Zr$_2$GaSb$_3$ in No. 115, neutral Zr on the Sb site (9-fold site), supercell size: 24 atoms, reference: pure elements | DFT (LDA) (remark: doubtful: it includes the strain energy of another functional's geometry) | formation energy 2.63 eV
ScPdAg in Cmcm, (001) surface, 10.7 Å film | vdW-DF-cx | surface energy 1.72 J/m²